Computed values

Compound; Symmetry; Case; Theory; Remark; Result
beta-Si3N4 (10-10) (clean surface); -; "surface Si atom (bonded to 3 N, and to F of the adsorbate; 0.4 Å above the adsorbate-free surface's top heavy atom; one of 2 alike) beside reacted WF6 (split into F4W (on N) and 2 × F (on Si)), adsorption density 0.76 nm⁻²"; PBEsol ΔSCF on r2SCAN+rVV10 geometries; "its lab check passed, but had no case like this; other products may be lower"; "core-level Si 2p3/2 binding energy (from the vacuum level of the adsorbate-free surface, calibrated to one measured line) 108.25 eV; core-level Si 2p3/2 binding-energy shift (relative to the substrate's own line) 0.98 eV"
CH2CH2OH adsorbed on Ru(0001) precovered with 0.6 cymene per nm²; -; 1.59 nm² cell, cymene: p-cymene; optB88-vdW//rev-vdW-DF2; the same calculation in rev-vdW-DF2 missed its lab check on clean surfaces; formation energy (against CH4(g), H2O(g) and H2(g)) 1.33 eV
amorphous phase of In-Ga-Zn-O with 1:3:6 cation stoichiometry; -; O atom (bonded to 2 Ga and 2 Zn at 1.90 to 2.26 Å), quenched sample no. 5, free of defects; r2SCAN with semicore states; "such values missed their lab check; a learned potential made the glass"; quadrupole coupling C_Q of ¹⁷O 2.59 MHz
interstitial O near the interface of Al2SiO5 on GaN(0001); -; 1.3 Å into the amorphous Al2SiO5 from interface 2, the N face, (000-1), of GaN against Al2SiO5, bonded to 2 Al + 1 Si at charge +2, bonded to 3 Al at charge -2; r2SCAN; "one site in one model; shallow levels aren't counted; includes a wider rearrangement of the stack; the defect moves or rebonds away from this site; its depth differs with its charge"; "stable charge with the Fermi level at the VBM of GaN 0.00 e; stable charge with the Fermi level at the CBM of GaN -2 e"
interstitial Ga near the interface of amorphous HfO2 on amorphous In3GaZn2O8; -; 0.6 Å into the amorphous In3GaZn2O8 from interface 2, bonded to 6 O at charge +3; HSE06; "one site in one model; shallow levels aren't counted; includes a wider rearrangement of the stack"; stable charge across the gap of amorphous In3GaZn2O8 3 e
gaseous ZnH(iPr); -; name: hydrido(isopropyl)zinc; binary-encounter-Bethe (BEB) theory on G0W0 levels//ωB97X-D3(BJ); not checked against measurements; electron energy at the peak of the ionization cross section 76 eV
wurtzite ZnO; P63mc; Rh on Zn's site, neutral, 3 unpaired electrons; PBEsol; -; "distance from Rh to O (the 4 nearest O) 2.11 Å; stretching force constant between Rh and O (the 4 nearest O) 5.7 eV/Å²"
the reaction Ir(cod)(Cp)* → Ir(cyclo[CCHCHCHCH])(cod)* + H* on Ir(111) precovered with 5.6 CO per nm²; -; 1.61 nm² cell, cod: 1,5-cyclooctadiene; harmonic transition-state theory on RPBE//rev-vdW-DF2; "the barrier may be too low, as DFT didn't follow the whole path; may be too fast, as any rise to the separated fragments isn't counted; the reactant is unbound in this method, so this means little"; "log10 of the forward rate constant in s⁻¹ (200 °C) 9.0; log10 of the forward rate constant in s⁻¹ (300 °C) 9.6; log10 of the forward rate constant in s⁻¹ (400 °C) 10.0"